Calculated properties

DFT (r2SCAN) gives Ni at the Rh(111)/TaN(0001) coincidence interface with Ta-terminated WC-type TaN (most stable site, one solute atom per 1.00 nm², matched at 16:13 surface cells, rotated by 13.9°, TaN strained by 1.5% and 1.5%) (remark: an idealized interface, with no sites tried inside the TaN) a shortest Ni-Ta distance from the solute of 2.45 Å, a shortest Ni-Rh distance from the solute of 2.54 Å, a Bader charge of the Ni solute of -0.06 e, a Hirshfeld magnetic moment of the Ni solute of 0.00 μB and a Voronoi volume of the Ni solute of 13.4 Å³.